Computed values

Calculations on ZrSeS on PtSe2 with r²SCAN+rVV10 with HSE06 band edges (remark: this method failed a lab check: barrier for holes) yield an E_v(bottom layer) - E_v(top layer) of 0.340 eV.

With r²SCAN+rVV10 with HSE06 band edges, we obtain for GaTe on PbI2 (remark: this method failed a lab check: barrier for holes) an E_v(bottom layer) - E_v(top layer) of -1.159 eV.

With r²SCAN+rVV10 with HSE06 band edges, we obtain for monolayer ZrSeS stacked on monolayer platinum ditelluride (remark: unreliable, as it has next to no gap; this method failed a lab check: barrier for holes) an E_v(bottom layer) - E_v(top layer) of 1.392 eV.

With r²SCAN+rVV10 with HSE06 band edges, we obtain for monolayer zirconium disulfide stacked on monolayer molybdenum ditelluride (remark: unreliable, as it has next to no gap; this method failed a lab check: barrier for holes) an E_v(bottom layer) - E_v(top layer) of 1.730 eV.

With r²SCAN+rVV10 with HSE06 band edges, we obtain for monolayer phosphorene stacked on monolayer In2Se3-tet (remark: this method failed a lab check: barrier for holes) an E_v(bottom layer) - E_v(top layer) of -0.114 eV.

With r²SCAN+rVV10 with HSE06 band edges, we obtain for monolayer gallium(II) sulfide stacked on monolayer WSSe (remark: this method failed a lab check: barrier for holes) an E_v(bottom layer) - E_v(top layer) of 1.590 eV.

With r²SCAN+rVV10 with HSE06 band edges, we obtain for monolayer indium monoselenide stacked on monolayer PtTeS (remark: this method failed a lab check: barrier for holes) an E_v(bottom layer) - E_v(top layer) of 0.080 eV.

With r²SCAN+rVV10 with HSE06 band edges, we obtain for monolayer zirconium trisulfide stacked on monolayer zirconium nitride chloride (remark: this method failed a lab check: barrier for holes) an E_v(bottom layer) - E_v(top layer) of -0.777 eV.

With r²SCAN+rVV10 with HSE06 band edges, we obtain for MoSeTe on ZnPS3 (remark: this method failed a lab check: barrier for holes) an E_v(bottom layer) - E_v(top layer) of -1.809 eV.

With r²SCAN+rVV10 with HSE06 band edges, we obtain for monolayer CdPSe3 stacked on monolayer tungsten diselenide (remark: this method failed a lab check: barrier for holes) an E_v(bottom layer) - E_v(top layer) of 0.974 eV.

Calculations on monolayer zirconium nitride iodide stacked on monolayer zirconium nitride chloride with r²SCAN+rVV10 with HSE06 band edges (remark: this method failed a lab check: barrier for holes) yield an E_v(bottom layer) - E_v(top layer) of -2.060 eV.

With r²SCAN+rVV10 with HSE06 band edges, we obtain for monolayer Mo0.25W0.75S2 stacked on monolayer molybdenum sulfide selenide (remark: this method failed a lab check: barrier for holes) an E_v(bottom layer) - E_v(top layer) of -0.329 eV.

With r²SCAN+rVV10 with HSE06 band edges, we obtain for WSi2N4 on SnS2 (remark: this method failed a lab check: barrier for holes) an E_v(bottom layer) - E_v(top layer) of -1.687 eV.

Calculations on WTe2 on PdSe2 with r²SCAN+rVV10 with HSE06 band edges (remark: this method failed a lab check: barrier for holes) yield an E_v(bottom layer) - E_v(top layer) of -1.143 eV.

With r²SCAN+rVV10 with HSE06 band edges, we obtain for monolayer tungsten ditelluride stacked on monolayer platinum ditelluride (remark: this method failed a lab check: barrier for holes) an E_v(bottom layer) - E_v(top layer) of 0.266 eV.

With r²SCAN+rVV10 with HSE06 band edges, we obtain for PbFI on Bi2Te3 (remark: this method failed a lab check: barrier for holes) an E_v(bottom layer) - E_v(top layer) of 1.362 eV.